Calculated properties

crystal & functional & result & experiment \\
\hline
MgO (100) (Fm$\bar{3}$m) on a ThS$_{2}$ (100) (Pnma) substrate & r2SCAN+rVV10 & work of separation (WoS) 0.296 J m-2; minimum interfacial distance 2.75 angstrom; interface dipole Δ -0.132 eV & - \\
Bi$_{2}$OS$_{2}$ (001) (P4/nmm) on a SrP (10$\bar{1}$0) (P$\bar{6}$2m) substrate & r2SCAN+rVV10 & work of separation (WoS) 0.856 J m-2; minimum interfacial distance 2.94 angstrom; interface dipole Δ 1.40 eV & - \\
Ge/Si interface on a (001) Si$_{0.125}$Ge$_{0.875}$ substrate & HSE06 + spin-orbit coupling & conduction band step from the first layer to the second layer -0.748 eV; valence band step from the second layer to the first layer 0.588 eV; computed band gap of the first layer 0.707 eV; computed band gap of the second layer 0.548 eV & the interface of Ge with Si: valence band offset = 0.17 eV (in size, strained Si on Ge(001), calculated deformation potentials used, core-level photoemission); the interface of Si with Ge: conduction band offset = 0.15 eV (in size, n-N isotype heterojunction, C-V intercept) \\
C2/c BiO2(100) on P63mc GaN(11-20) & r2SCAN+rVV10 with HSE06 band edges & valence band step from the substrate to the film -1.27 eV; conduction band step from the substrate to the film -2.16 eV & - \\